DFT results

| compound | symmetry | system | theory | remark | result |
|---|---|---|---|---|---|
| an O vacancy with added 2 H near the interface of amorphous Hf0.5Zr0.5O2 on amorphous SiO2 | - | 1.2 Å into the amorphous Hf0.5Zr0.5O2 from interface 1 | HSE06 | one site in one model; a nearby site is lower; a lower state of another sort isn't counted; a lower structure may be missing; not checked against measurements | energy required to remove 2 H as free atoms, with the charge staying at +2 4.88 eV; binding energy against dissociation into 2 free H atoms (positive = bound), at E_F = E_V + E_g/2 of amorphous Hf0.5Zr0.5O2 4.88 eV |
| the reactant complex of the gas-phase ligand exchange SiF4 + Si(CH3)3(N(CH3)2) → SiF3N(CH3)2 + SiF(CH3)3 | - | singlet | PBE0-D3(BJ)//ωB97X-D3(BJ) | not checked against measurements | H − H(separated reactants) at 298 K -27.0 kJ/mol |
| amorphous gallium-zinc oxide (1:2 Ga:Zn) | - | Zn atom (bonded to 4 O; 3.57 Å from the defect) at an O vacancy (charge 0; the missing O was bonded to 1 Ga and 2 Zn; nearest metals Zn at 1.3 Å, Ga at 1.6 Å, Zn at 1.7 Å, Zn at 3.4 Å and Ga at 3.5 Å) | LAK on r²SCAN geometries | such values missed their lab check; a learned potential made the glass | ⁶⁷Zn NMR quadrupolar coupling parameter C_Q 33.5 MHz |
| h-boron nitride | - | vacant N site complexed with a Mg atom occupying a B lattice site, at the measured lattice, charge -2, atom: N with 2 B at 1.38 Å and 1 Mg at 1.92 Å, 1.9 Å from the defect | HSE06 ΔSCF on r²SCAN geometries | such values missed their lab check | ΔE_B(N 1s) relative to the perfect crystal -4.09 eV |
| diffusion of boron along the Σ3 (111)[1-10] symmetrical tilt grain boundary in face-centered cubic rhodium | - | - | RPBE | the same calculation in r2SCAN missed its lab check | energy of substitutional B above the most favourable B configuration there 1.17 eV; energy of B in the interstitial position above its ground-state configuration there 0.00 eV |
| SiMe3(NMe2) adsorbed on Ge(100)-(2×1), with one SH and one H on each dimer, and every SH on the same side of the row | - | 0.78 intact molecules per nm² | r²SCAN+rVV10 | not checked against measurements; at best metastable, as a reacted form is lower in r2SCAN+rVV10 | adsorption energy, negative when adsorption is favourable -0.55 eV |
| 4H-carborundum | P63mc | Mg atom occupying a Si lattice site complexed with a B atom occupying a C lattice site, quasi-cubic (k) C and Si sites, total magnetic moment 0 μ_B for q = -1 and 1 μ_B for q = -2, metastable configuration for q = -1 | HISS | such values missed their lab check | Franck–Condon shift d_FC in charge state -1, from the geometry of charge state -2 0.47 eV; Huang–Rhys factor in charge state -1, starting from the geometry of charge state -2 6.7; ħΩ (charge -1, -1/-2 configuration coordinate) 63 meV; Franck–Condon shift d_FC in charge state -2, from the geometry of charge state -1 0.51 eV; Huang–Rhys factor in charge state -2, starting from the geometry of charge state -1 6.8; ħΩ (charge -2, -1/-2 configuration coordinate) 69 meV |
| bare (010) surface of NiSi (space group Pnma, b < a and b < c) | - | S atom (bonded to H and C, and to Ni of the surface) of intact adsorbed BuSH, coverage 0.89 × 10¹⁴ cm⁻² | r²SCAN ΔSCF on r²SCAN+rVV10 geometries | its lab check passed, but had no case like this; the thin slab distorts; the surface is metastable, as it has a lower form; at best metastable, as a reacted form is lower | S 2p3/2 binding energy (referenced to the Fermi level, calibrated to one measured line) 163.68 eV |